NpSO5, two-dimensional crystal, in-plane strain: +2.4%, biaxial by DFT-HSE06 => electron affinity 5.44 eV
PbFBr, sheet by DFT-HSE06 => electron affinity 3.81 eV
WMoO6, two-dimensional crystal, in-plane strain: +1.6%, biaxial by DFT-PBEsol (remark: doubtful) => electron affinity 6.85 eV
CdBr2, sheet by DFT-PBEsol => electron affinity 3.85 eV